Simulation summary

When C_{B}–Si_{B} in hexagonal BN (at the measured lattice, charge +1, spin 1/2, about C1 symmetry, nucleus: B with 3 N at 1.43 to 1.46 Å, 2.64 Å from the atom with the most spin) is calculated with HSE06 (remark: in a test radical the isotropic part was over 25% off the all-electron value), the A(¹¹B) principal value (smallest in magnitude) is -0.82 MHz, the ¹¹B principal hyperfine component A_2 (intermediate in magnitude) is -1.38 MHz, the boron-11 HFC principal value (largest in magnitude) is -3.12 MHz and the core polarisation term of the ¹¹B isotropic HFCC is -0.51 MHz.

When B on Al's site next to Y on Al's site in wurtzite AlN (P63mc) (charge -1, spin 1/2, about Cs symmetry, nucleus: B with 3 N at 1.52 to 1.59 Å and 2 Al at 2.38 to 2.39 Å, part of the defect and with the most spin) is calculated with HSE06 (remark: in a test radical the isotropic part was over 25% off the all-electron value), the A(¹¹B) principal value (smallest in magnitude) is 51.4 MHz, the ¹¹B principal hyperfine component A_2 (intermediate in magnitude) is 51.8 MHz, the boron-11 HFC principal value (largest in magnitude) is 144 MHz and the core polarisation term of the ¹¹B isotropic HFCC is -41.5 MHz.

When B_{Si}–P_{Si} in sinoite (Si2N2O) (charge -1, spin 1/2, about C1 symmetry, nucleus: B with 1 O at 1.47 Å and 3 N at 1.57 to 1.59 Å, part of the defect, 3.03 Å from the atom with the most spin) is calculated with HSE06 (remark: this charge is never the stable one; in a test radical the isotropic part was over 25% off the all-electron value), the A(¹¹B) principal value (smallest in magnitude) is 63.6 MHz, the ¹¹B principal hyperfine component A_2 (intermediate in magnitude) is 63.8 MHz, the boron-11 HFC principal value (largest in magnitude) is 82.0 MHz and the core polarisation term of the ¹¹B isotropic HFCC is -5.45 MHz.

When B_{C}–Ge_{C} in cubic diamond (C) (charge 0, spin 1/2, about C3v symmetry, nucleus: B with 3 C at 1.54 Å and 1 Ge at 1.86 Å, part of the defect and with the most spin) is calculated with HSE06 (remark: in a test radical the isotropic part was over 25% off the all-electron value), the A(¹¹B) principal value (smallest in magnitude) is 5.55 MHz, the ¹¹B principal hyperfine component A_2 (intermediate in magnitude) is 5.55 MHz, the boron-11 HFC principal value (largest in magnitude) is 83.9 MHz and the core polarisation term of the ¹¹B isotropic HFCC is -35.1 MHz.